Computed values

Pd2CuSb (space group Fm-3m) by r²SCAN → formation energy per atom -0.28 eV atom⁻¹
Cr2CoIr (space group Pmm2) by r²SCAN → Cr 3d contribution to N(EF) in states per eV per Cr atom 0.60, Co 3d contribution to N(EF) in states per eV per Co atom 0.61, Ir 5d contribution to N(EF) in states per eV per Ir atom 0.40
TlScGeBr₆ (space group #149) by HSE → computed Eg 3.48 eV
CsSr2IO6 (space group R3) by r²SCAN → me* 0.68 m_0
In₅Ga₄Sn₂ (space group #12) by r²SCAN → interband contribution to ε2 at 0.5 eV 157, interband contribution to ε2 at 0.75 eV 117, interband contribution to ε2 at 1 eV 89, interband contribution to ε2 at 1.25 eV 68, interband contribution to ε2 at 1.5 eV 54, interband contribution to ε2 at 2 eV 26
Y₃Ru₂Pd (space group #123) by r²SCAN (remark: metallic, and in good metals electrons carry most of the heat) → K/μ 2.37, longitudinal sound velocity 4.68 km/s, speed of sound (transverse waves) 2.43 km/s, Debye sound velocity vD 2.72 km/s, ΘD 298 K, minimal lattice thermal conductivity (k_min) 0.72 W/(m K)
Cd₂Ru(CN)₆ (space group #162) by r²SCAN → modulus of hydrostatic compression 64.0 GPa
Na₂TbHoS₄ (space group #10) by r²SCAN → minimum holmium–sulfur bond distance d_min 2.73 Å, minimum terbium–sulfur bond distance d_min 2.75 Å, minimum sodium–sulfur bond distance d_min 2.90 Å
VRuB2 (space group Pmc21) by r²SCAN → formation energy per atom -0.53 eV atom⁻¹
ordered TiFe₂Ge₀.₂₅Si₀.₇₅ (space group #166), 57Fe Mössbauer spectrum by r²SCAN → average Mössbauer isomer shift with respect to α-iron 0.14 mm/s
eta-Ti₄Ni₂N by r²SCAN → real part ε1 of the complex permittivity for 633 nm light 7.4, imaginary dielectric function ε2(633 nm) 17
K₂Hf₂S₅ (space group #15) by HSE → computed Eg 3.07 eV
garnet-type Ca₃Ga₂Ge₃O₁₂ by r²SCAN shifted to the HSE06 gap → E_onset (direct absorption, α = 10/μm) 5.99 eV, direct absorption coefficient at 589 nm 0.00 per μm, ideal PCE at 0.5 μm absorber thickness (direct transitions only) 0.0 %
Ca3Ir (space group Pnma) by r²SCAN → interband contribution to ε2 at 3 eV 8.4, interband contribution to ε2 at 5 eV 3.3
Ag₃TaSe₂S₂ (space group #35) by r²SCAN+rVV10 shifted to the HSE06 gap → E_onset (direct absorption, α = 1/μm) 3.08 eV, computed absorption onset energy minus bandgap 0.51 eV, E_onset (direct absorption, α = 10/μm) 3.29 eV, direct absorption coefficient at 589 nm 0.00 per μm, ideal PCE at 0.5 μm absorber thickness (direct transitions only) 3.0 %
Rb₂KTiCl₆ (space group #71) by r²SCAN+U+rVV10 → convex hull distance ΔE_hull 21 meV per atom, crystal density 2.61 g/cm^3